Computed values

Crystal & Space group & Theory & Modulus of elasticity in shear [GPa] & Elastic modulus (E) [GPa] \\
\hline
Ba2 O6 W1 Zn1 & Fm$\bar{3}$m & DFT-r2SCAN & 62 & 162 \\
Ba1 Cl4 Cs2 & I$\bar{4}$2d & r2SCAN+rVV10 & 10 & 27 \\